r2SCAN+rVV10 predicts that the band of the rock of CH3 bonded to N (the 3rd highest in wavenumber of 3 such; 2 modes per cell) at the reacting site after the step N-H* + Mo(NtBu)2(NMe2)2 → N-Mo(NtBu)2(NMe2)* + HNMe2 on β-Si3N4(0001) with 6.0 NH2 and 6.0 NH per nm² (1.5 nm² cell) (remark: such values missed their lab check in r2SCAN+rVV10; the product may have lower forms) has a harmonic wavenumber (intensity-weighted mean) of 1075 cm-1 and a harmonic wavenumber with D in place of H of 830 cm-1. rev-vdW-DF2 gives the band of the Ge-N stretch of N bonded to two C and Ge (one mode per cell) at the reacting site after the step SiMe3(NMe2) → SiMe3* + NMe2* on p(2×2) buckled-dimer reconstruction of clean Ge(100) (1.3 nm² supercell) (remark: the product may have lower forms) a harmonic wavenumber of 526 cm-1. HSE06 at r2SCAN's lattice predicts that B on Ga's site next to P on N's site in wurtzite GaN (P63mc) (charge 0, Cs symmetry, local vibrational mode: the 2nd highest of 7) (remark: may lie within the host's longitudinal optical band) has a harmonic wavenumber of 771 cm-1. r2SCAN+rVV10 gives the band of the wag of NH2 bonded to Ge (mixed with the Ge-N stretch of NH2 bonded to Ge; one mode per cell) at the reacting site after the step NH3(g) → NH2* + H* (at neighbouring atoms of two dimers in one row (bare Ge and bare Ge)) on bare Si(001)-2×1 (2.4 nm² supercell) (remark: the product may have lower forms) a harmonic wavenumber of 681 cm-1. r2SCAN+rVV10 gives the band of the rock of CH2 bonded to two C (mixed with the C-C stretch of CH2 bonded to two C; the 3rd highest in wavenumber of 5 such; one mode per cell) at the reacting site after the step O-H* + Ir(EtCp)(cod) → O-Ir(cod)* + EtCpH (cod = 1,5-cyclooctadiene) on α-cristobalite SiO2(101) with 4.9 single silanols per nm² (1.6 nm² cell) (remark: such values missed their lab check in r2SCAN+rVV10; the product may have lower forms) a harmonic wavenumber of 817 cm-1 and a harmonic wavenumber with D in place of H of 701 cm-1. RPBE at r2SCAN's lattice predicts that an O self-interstitial complexed with an O self-interstitial in ferroelectric orthorhombic HfO2 (charge 0, at a 3-fold site of O, C1 symmetry, local vibrational mode: the highest of 2, mainly a stretch of O-O) (remark: its lab check passed, but had no case like this) has a harmonic wavenumber of 895 cm-1. rev-vdW-DF2 gives the band of the antisymmetric C-H stretch of CH3 bonded to C (4 modes per cell) at the reacting site before the step O-SiH2(NEt2)* + H2O → O-SiH2(OH)* + HNEt2 (earlier: SiH2(NEt2)2 binds at O-H and loses NEt2 as HNEt2) on amorphous InGaZnO4 surface with 6.9 OH groups per nm² (1.2 nm² supercell) (remark: such values missed their lab check in r2SCAN+rVV10; one small patch, and a learned potential made the glass) a harmonic wavenumber (intensity-weighted mean) of 3009 cm-1. PBEsol predicts that the band of the torsion of CH3 bonded to three Ru (one mode per cell) at the reacting site after the step OMe* → O* + CH3* (earlier: OMe is adsorbed alone) on Ru(0001) (clean) (1.0 nm² supercell) (remark: such values missed their lab check in r2SCAN+rVV10; the product may have lower forms) has a harmonic wavenumber of 502 cm-1.